First-principles data

We ran DFT (r2SCAN) on interstitial B in YAG (Y3Al5O12) [Ia-3d] and found that its Bader charge of the B atom (defect charge +3) is 2.40 e, its Bader charge of the B atom (defect charge +1) is 0.86 e and its Bader charge of the B atom (defect charge 0) is 0.37 e.